Simulation summary

| formula | case | functional | remark | result |
|---|---|---|---|---|
| amorphous Si3N4 with 4.3 NH2 and 4.3 NH per nm² | reaction N-H* + Hf(NMe2)4 → N-Hf(NMe2)3* + HNMe2 (Hf(NMe2)4 = tetrakis(dimethylamido)hafnium) at a full inhibitor layer of trichloro(propyl)silane (bound by Si(nPr)Cl3 + H* → SiC3H7Cl2* + HCl; 2.6 per nm²), 1.16 nm² cell | HSE06-D3(BJ)//r2SCAN+rVV10 | not checked against measurements; its edge-sharing tetrahedra may be unusually reactive; one patch of a glass that a learned potential made; the slab has a lower form | reaction energy from the separated reactants to the adsorbed products 1.19 eV |
| *CH2NH → *CH2N + *H over Mo(110) | - | optB88-vdW//rev-vdW-DF2 | not checked against measurements | ΔrE for separately adsorbed species -0.64 eV |